When Hf3Fe2Rh (space group P4/mmm) is calculated with r2SCAN, the interband ε2 (3 eV) is 16 and the interband ε2 (5 eV) is 12. When YbNiGe2 (space group Immm) is calculated with r2SCAN, the interband ε2 (3 eV) is 12 and the interband ε2 (5 eV) is 10. We ran r2SCAN on Y5In2Si2 (space group Cmce) and found that its interband ε2 (3 eV) is 11 and its interband ε2 (5 eV) is 7.5. We ran r2SCAN on Sc2Pd2Ga3Ge (space group Cm) and found that its interband ε2 (0.5 eV) is 45, its interband ε2 (0.75 eV) is 30, its interband ε2 (1 eV) is 32, its interband ε2 (1.25 eV) is 31, its interband ε2 (1.5 eV) is 28 and its interband ε2 (2 eV) is 22.